Calculated properties

rhombohedral ordered Ir2Ge0.5Si0.5 in R-3m by optB86b-vdW → formation energy -0.19 eV/atom
tetragonal WTaC2 in P4/mmm by optB86b-vdW → formation energy -0.23 eV/atom
rhombohedral Ta2ZrTi2Si5 in R3m by r²SCAN+D3(BJ)-ATM → formation energy -0.37 eV/atom
CsGaF4 in I-4m2 by PBE → formation energy -2.69 eV/atom
SrPt2As2 in P4/nmm by PET-OMat-S (machine-learned potential) → formation energy -0.76 eV/atom
cubic In12Tl2Mn7Zr9 in Fm-3m by PBE → formation energy -0.12 eV/atom
monoclinic ordered NbAs0.125P0.875 in C2 by MACE-MPA-0 (machine-learned potential) → formation energy -0.93 eV/atom
orthorhombic ZnFeBaAs2 in Pnma by PBE → formation energy -0.53 eV/atom
rhombohedral Tl3AsO3 in R3m by SevenNet-l3i5 (machine-learned potential) → formation energy -0.88 eV/atom
monoclinic Nb3Hf3C2N4 in C2/m, C2/m chemical order, 50% hetero-pairs by revTPSS (remark: doubtful: it includes the strain energy of another functional's geometry) → formation energy -1.33 eV/atom
trigonal Zn2MgO3 in P3m1 by PBE → formation energy -1.81 eV/atom
ReRu2Si in Fm-3m by PBEsol → formation energy 0.13 eV/atom
β-bismuth monoiodide, C2/m (form 1) before relaxation by r²SCAN+D3(BJ) (remark: doubtful: it includes the strain energy of another functional's geometry) → formation energy -0.51 eV/atom [expt.: formation enthalpy = -13.33 kcal/mol (298 K)]
tetragonal VRb3Se4 in I-42m by PBE → formation energy -0.97 eV/atom
tetragonal In2Ni5Fe4La in P4/mbm by PBE → formation energy -0.09 eV/atom
orthorhombic MoW2O9 in Cmmm by PBE (remark: doubtful: it includes the strain energy of another functional's geometry) → formation energy -2.11 eV/atom
monoclinic Pt2SnZrS8 in C2/m by PET-OMat-S (machine-learned potential) → formation energy -0.61 eV/atom
trigonal Ge2SeCTe5 in P3m1 by rVV10 → formation energy 0.46 eV/atom
hexagonal ordered Mn5Ge1.5Si1.5 in P-62m by PBE → formation energy -0.19 eV/atom
hexagonal TaW2N3 in P-6m2 by SevenNet-l3i5 (machine-learned potential) → formation energy -0.44 eV/atom
trigonal ordered Ga0.5Al0.5P in P3m1 by SCAN → formation energy -0.60 eV/atom
rhombohedral ordered In0.5Al1.5O3 in R3 by revPBE (remark: doubtful: it includes the strain energy of another functional's geometry) → formation energy -2.42 eV/atom
tetragonal yttrium niobate in P-4m2 by SCAN → formation energy -3.23 eV/atom
Mg3S2Se in I4/mmm by PET-OMat-S (machine-learned potential) → formation energy -1.35 eV/atom